First-principles data

| compound | system | method | remark | bond length Si-C [Å] | shortest bond length Si-Cl [Å] | longest bond length Si-Cl [Å] | bond length Si-Ti (to the surface) [Å] | height above the adsorbate-free surface's top heavy atom [Å] |
|---|---|---|---|---|---|---|---|---|
| bare TiN(100) | Si atom (in CH3Cl2Si; bonded to C and 2 Cl, and to Ti of the surface) of reacted SiMeCl3 (split into CH3Cl2Si (on Ti) and Cl (on Ti)), coverage 0.86 per nm² | r2SCAN+rVV10 | other products may be lower | 1.87 | 2.21 | 2.23 | 2.63 | 2.5 |